Calculated properties

TaN [P-62m]; DFT-PBEsol; density of electronic states g(E) within roughly 0.2 eV on either side of the Fermi level 0.096 states/eV per atom
(111) Ru<sub>2</sub>P surface [Fm-3m], 6.3 Å thin film; r²SCAN+rVV10; density of electronic states g(E) within roughly 0.2 eV on either side of the Fermi level 1.341 states/eV per atom
(100) MgPb surface [C2/m], 11.0 Å thin film; DFT-PBEsol (remark: doubtful); density of electronic states g(E) within roughly 0.2 eV on either side of the Fermi level 0.465 states/eV per atom
GdYGe<sub>2</sub> [Amm2]; PBEsol+U; density of electronic states g(E) within roughly 0.2 eV on either side of the Fermi level 0.521 states/eV per atom; Fermi velocity averaged over the Fermi surface 4.462 10⁵ m/s; spin polarisation in the vicinity of the Fermi level -3.05 %; maximum local spin moment 6.943 Bohr magnetons
CoPtGeSi [P2<sub>1</sub>]; DFT (LDA); density of electronic states g(E) within roughly 0.2 eV on either side of the Fermi level 0.383 states/eV per atom
(110) Mn<sub>2</sub>CoPd surface [P4/mmm], 8.3 Å thin film; DFT-r2SCAN; density of electronic states g(E) within roughly 0.2 eV on either side of the Fermi level 0.414 states/eV per atom; spin polarisation in the vicinity of the Fermi level -14.98 %; maximum local spin moment 3.979 Bohr magnetons
(010) AuCu<sub>3</sub>Sn<sub>4</sub> surface [C2/m], 10.7 Å thin film; DFT-r2SCAN; density of electronic states g(E) within roughly 0.2 eV on either side of the Fermi level 0.322 states/eV per atom
(001) B20 AlPt surface [P2<sub>1</sub>3], 9.7 Å thin film; revPBE; density of electronic states g(E) within roughly 0.2 eV on either side of the Fermi level 0.284 states/eV per atom
ordered InAlSe<sub>1.5</sub>Te<sub>1.5</sub> [Pm], nanosheet, layer number N = 1; PBE+D4; density of electronic states g(E) within roughly 0.2 eV on either side of the Fermi level 0.088 states/eV per atom
Co [Fm-3m], (110) surface, 7.4 Å film; DFT-PBEsol; density of electronic states g(E) within roughly 0.2 eV on either side of the Fermi level 1.069 states/eV per atom; spin polarisation in the vicinity of the Fermi level -74.05 %; maximum local spin moment 1.803 Bohr magnetons
sudovikovite (PtSe<sub>2</sub>); DFT-r2SCAN; density of electronic states g(E) within roughly 0.2 eV on either side of the Fermi level 0.160 states/eV per atom; Fermi velocity averaged over the Fermi surface 3.407 10⁵ m/s
PbSi<sub>3</sub>C<sub>3</sub>Sn [P3m1], nanosheet, 2L; DFT-r2SCAN (remark: doubtful: the k-mesh, or the interpolation on it, may be too coarse); density of electronic states g(E) within roughly 0.2 eV on either side of the Fermi level 0.183 states/eV per atom
Cu<sub>2</sub>Al<sub>3</sub> [P-3m1]; PBE+D3(BJ) (remark: doubtful: the k-mesh, or the interpolation on it, may be too coarse); density of electronic states g(E) within roughly 0.2 eV on either side of the Fermi level 0.284 states/eV per atom
MnWSi2 [Amm2]; DFT-PBEsol; density of electronic states g(E) within roughly 0.2 eV on either side of the Fermi level 0.662 states/eV per atom; Fermi velocity averaged over the Fermi surface 2.589 10⁵ m/s
(11-20) TaInS<sub>2</sub> surface [P-6m2], 6.6 Å thin film; DFT-PBEsol; density of electronic states g(E) within roughly 0.2 eV on either side of the Fermi level 0.333 states/eV per atom
PdHg, thin (110)-oriented layer, ca. 11 Å thick; DFT-r2SCAN; density of electronic states g(E) within roughly 0.2 eV on either side of the Fermi level 0.326 states/eV per atom